Within vdW-DF3-opt2, cubic ordered MgTe0.75S0.25 [P-43m, cubic] is found to have a transverse speed of sound in a polycrystal of 1.980 km/s and an elastic Debye temperature of 211.8 K. Within DFT-PBEsol, cubic RhAl3 intermetallic [Pm-3n, cubic] is found to have a transverse speed of sound in a polycrystal of 4.218 km/s and an elastic Debye temperature of 571.5 K.